First-principles data

Crystal; Space group; Case; Theory; Result
MgRhBi; I4/mmm; -; r2SCAN+rVV10; K_0 75 GPa
rhombohedral Ga5PtCo4; R-3m; -; DFT (r2SCAN); V/N 12.4 Å^3/atom
BeAlPTe; R3m; -; hybrid DFT (HSE06); ΔE_f -0.60 eV atom⁻¹
orthorhombic SnMnN2; Pna21; -; r2SCAN+rVV10; "elastic shear modulus 50 GPa; Young's modulus of elasticity 133 GPa"
rhombohedral Ti2Mg8CO9; R-3m; -; r2SCAN, for the best-conducting or the mean polarisation; lowest plasmon resonance energy (max-conductivity or avg. polarization) 1.61 eV
KUS3; Pnma; -; DFT (r2SCAN); K_0 46 GPa
rhombohedral CaCs2P2O6; R-3m; -; r2SCAN+rVV10; "theoretical density 4.34 g/cm^3; E_compound − E_competing phases 0 meV per atom; E_coh 5.22 eV atom⁻¹"
orthorhombic Pt3Ge2Te; Pnma; -; Meep, on r2SCAN; "dense-line contrast of the mask 93.9 %; mask ΔBF between two pitches 7.9 nm"
tetragonal IrLaSr4; I4/m; -; DFT (r2SCAN); "theoretical density 4.14 g/cm^3; E_compound − E_competing phases 14 meV per atom; E_coh 3.29 eV atom⁻¹; electronic DOS g(E_F) 0.78 per eV per atom"
cubic Ni20Ti3P6; Fm-3m; -; DFT (PBEsol); ΔE_f -0.58 eV atom⁻¹
tetragonal NiZnCu2Te4; I-42m; wavelength: 633, thickness: 10; r2SCAN+rVV10, from the optical spectrum; intraband plasma frequency 2.38 eV
olivine-type Ca2GeS4; -; -; G0W0@r2SCAN; "hole complexity factor (G0W0) 1.1; m_h* (G0W0, lightest direction) 1.47 m0; maximum directional hole effective mass (G₀W₀) 3.21 m0; assured p-type complexity factor calculated with G0W0 1.0; assured m*_DOS,h (G₀W₀) 1.78 m0"